Computed values

Formula, Space group, Theory, Bulk modulus [GPa]
ZrPtGa2, Cmcm, r2SCAN, 155
SrCuScTe₃, "Cmcm, #63", r2SCAN+rVV10, 47
Pt2Sc2O7, Fd-3m, r2SCAN, 226
CsSrP, P4/nmm, r2SCAN+rVV10, 22
AgCu₃F₆, "C2/m, #12", r2SCAN, 71
Sr₃Pd₆Bi₂Sb, "P-3m1, #164", r2SCAN, 48
MgV₄O₈, "Cm, #8", r2SCAN+U, 137
Sc3PdPt2Ga3, P-62m, r2SCAN, 129